Computed values

When Pd₂Pt₄Nb(110) surface (C2/m) (10.7 Å thick film) is calculated with PET-OMAD-S (machine-learned potential), the specific surface energy is 2.17 J/m2.